Calculated properties

formula  space group  theory  result
Zr2TaSi2  P4/mbm  r2SCAN  elastic constant (C11) 338 GPa; elastic constant (C12) 85.2 GPa; elastic constant (C13) 102 GPa; elastic constant (C33) 243 GPa; elastic constant (C44) 134 GPa; elastic constant (C66) 113 GPa
Ca2NbN3  C2/c  r2SCAN  gap slope with pressure -4.0 meV/GPa; calculated gap slope with log volume 0.50 eV; calculated least direct gap slope with log volume 0.80 eV; hydrostatic bulk modulus 124 GPa